DFT results

1. one Au adatom on the S-terminated face of free-standing Janus WSSe monolayer (2H phase): HSE06 (remark: such values missed their lab check) donor level (0/1+) above Ev 0.62 eV, donor level (0/1+) below Ec 1.62 eV, ε(+1/0) − E_vac -5.20 eV, acceptor level (1−/0) above Ev 2.26 eV, acceptor level (1−/0) below Ec -0.02 eV, ε(0/-1) − E_vac -3.56 eV
2. GaN (P63mc) with Zn on 1.39% of the Ga sites (6.1×10²⁰ cm⁻³), periodic array of neutral dopants, at the undoped r2SCAN lattice, no spin-orbit coupling: LAK on r2SCAN geometries (remark: the same calculation in HSE06 missed its lab check) hole optical effective mass along c from the rigid bands of the pristine host at equal carrier density 1.55 m₀, optical mass m*_opt normal to c (undoped host, rigid bands, same hole concentration) 1.46 m₀
3. CuAl2 in I4/mcm, Ga on Al's site: r2SCAN partial charge on gallium from Bader analysis -0.26 e, local magnetic moment on Ga 0.0 μB, defect relaxation volume 0.6 Å^3, nearest Ga–Cu separation 2.57 Å, nearest Ga–Al separation 2.65 Å
4. amorphous In-Ga-Zn oxide (In:Ga:Zn = 4:2:3), O atom (of a hydroxyl; neighbours In at 2.11 Å (which has 6 O), In at 2.24 Å (6 O); H at 0.983 Å; 0.98 Å from the defect) at interstitial H (charge -1; as a hydroxyl; nearest metals In at 2.4 Å, In at 2.5 Å, Ga at 2.9 Å, Ga at 2.9 Å and In at 3.1 Å): LAK on r2SCAN geometries (remark: such values missed their lab check; a learned potential made the glass; it may ionize in a larger cell; metals trap two of the electrons, and in HSE06 such forms are almost never as stable as charge +1; includes a lasting rearrangement of the glass) ¹⁷O quadrupolar coupling constant C_Q 5.98 MHz, ηQ 0.84